DFT results

| Formula | Symmetry | Case | Functional | Remark | Average electron effective mass [m_e] |
|---|---|---|---|---|---|
| Br1 Cl1 Li6 O2 | P4/mmm, No. 123 | +2% biaxial strain in the (001) plane | LDA | - | 0.41 |
| In1 N3 Sc1 Y1 | I4mm, No. 107 | -1% biaxial strain in the (100) plane | GLLB-SC | doubtful | 0.40 |
| Al1 N2 Sc1 | P4/mmm, No. 123 | +4.5% shear strain between [100] and [001] | optB86b-vdW | - | 0.23 |
| Al2 Ga1 In1 S6 | R3, No. 146 | +3.6% biaxial strain in the (11-20) plane | revPBE | - | 0.15 |
| Al1 As3 Ga1 In1 | Cm, No. 8 | - | PBE | - | 0.03 |
| Ge1 O6 Si2 | C2, No. 5 | +2.25% biaxial strain in the (001) plane | PBE | - | 0.54 |
| Cd1 Mg1 O4 Zn2 | P1, No. 1 | - | LDA | - | 0.17 |
| Ge5 N8 Si1 | R-3m, No. 166 | -3.6% uniaxial strain along [1-100], other dimensions held | rSCAN | - | 0.35 |
| Pb3 S7 Zr2 | I4/mmm, No. 139 | - | PBEsol | doubtful: the gap is so narrow that the bands may be inverted | 0.28 |
| ScZn2S3F | P-6m2 | - | PBEsol | doubtful | 0.53 |
| Hf1 O8 Zr3 | Pmm2, No. 25 | - | PBEsol | - | 0.79 |
| Mo1 Se1 Te1 | - | two-dimensional (2D) nanosheet, +1.5% uniaxial strain in its plane, at right angles to a shortest lattice vector | PBE | - | 0.59 |
| As1 Ga7 P6 | R3m, No. 160 | - | PBE | - | 0.09 |
| MgO | Fm-3m | +3% uniaxial strain along [111] | LDA | - | 0.36 |
| Cd2 F6 Hg1 | P-3m1, No. 164 | - | PBEsol | - | 0.37 |
| As1 In3 P2 | Pmm2, No. 25 | -1% biaxial strain in the (001) plane | PBEsol | doubtful: the gap is so narrow that the bands may be inverted | 0.02 |